First-principles data

compound & symmetry & system & method & remark & ¹⁷O principal hyperfine coupling constant (smallest in magnitude) [MHz] & oxygen-17 hyperfine interaction tensor eigenvalue with the middle absolute value [MHz] & ¹⁷O principal hyperfine coupling constant (largest in magnitude) [MHz] & core-polarisation term of the isotropic ¹⁷O HFCC [MHz] \\
\hline
beta-Ga2O3 & C2/m & Os on Ga's site, charge +1, spin 1, on the Ga site with 6 O at a mean 2.00 Å, about Cs symmetry, nucleus: O with 3 Ga at 1.90 to 2.17 Å and 1 Os at 1.98 Å, 1.98 Å from the atom with the most spin & HSE06 & - & -3.03 & -4.91 & 6.38 & 3.21 \\
HfZrO4 & Pc & F on O's site next to Ti on Hf's site, polar orthorhombic phase, Hf and Zr in alternate (001) planes, charge 0, spin 1/2, on the O site with 2 Hf and 1 Zr at a mean 2.11 Å, about C1 symmetry, nucleus: O with 1 Ti at 2.10 Å, 1 Hf at 2.11 Å and 2 Zr at 2.14 to 2.24 Å, 2.1 Å from the atom with the most spin & HSE06 & - & 4.25 & -4.43 & 5.16 & 1.06 \\
monoclinic hafnium oxide & - & Sn$_{Hf}$-Y$_{Hf}$ complex, charge 0, spin 1/2, about C1 symmetry, nucleus: O with 1 Sn at 2.01 Å, 1 Hf at 2.10 Å, 1 O at 2.23 Å and 1 Y at 2.39 Å, 2.23 Å from the atom with the most spin & HSE06 & - & 16.0 & 16.6 & -158 & 50.0 \\
corundum (alumina) & - & Ga$_{Al}$-O$_{i}$ complex, charge +1, spin 1/2, about C1 symmetry, nucleus: O with 3 Al at 1.87 to 1.99 Å and 1 Ga at 1.90 Å, 2.36 Å from the atom with the most spin & HSE06 & - & -1.69 & -1.73 & -19.4 & 4.49 \\
monoclinic zirconia & P2$_{1}$/c & Ge$_{Zr}$-Nb$_{Zr}$ complex, charge 0, spin 1/2, about C1 symmetry, nucleus: O with 1 Ge at 1.84 Å and 2 Zr at 2.07 to 2.17 Å, 1.84 Å from the atom with the most spin & HSE06 & this charge is never the stable one & -38.5 & -38.6 & -79.6 & 10.6 \\
α-quartz SiO2 & P3221 & Al on Si's site next to Sn on Si's site, charge 0, spin 1/2, about C1 symmetry, nucleus: O with 1 Al at 1.82 Å and 1 Sn at 1.98 Å, with the most spin & HSE06 & HSE06, which gave the structure, may spread the hole too far & 69.9 & 74.2 & -268 & 97.0 \\
alpha-quartz germanium dioxide & - & N$_{O}$-H$_{i}$ complex, charge +1, spin 1/2, about C1 symmetry, nucleus: O with 2 Ge at 1.73 to 1.75 Å, 2.73 Å from the atom with the most spin & HSE06 & - & -2.55 & -3.12 & -18.5 & 3.90 \\
ZrSiO$_{4}$ (zirconium silicate) & I4$_{1}$/amd & F$_{O}$-Vac$_{Zr}$ complex, charge 0, spin 1/2, about C1 symmetry, nucleus: O with 1 Si at 1.61 Å and 2 Zr at 2.14 to 2.28 Å, 2.71 Å from the atom with the most spin & HSE06 & this charge is never the stable one & 3.05 & 3.28 & -9.58 & 3.26 \\